Q: What does r²SCAN give for CaLuMg2Ni8 (space group R3m) (remark: the magnetic order is undecided)?
A: The magnetic moment is 0.2 Bohr magnetons per atom.

Task: estimate the r²SCAN result for monoclinic B₂C₃Mo₇ (space group C2/m).
Answer: magnetic moment 0.0 Bohr magnetons per atom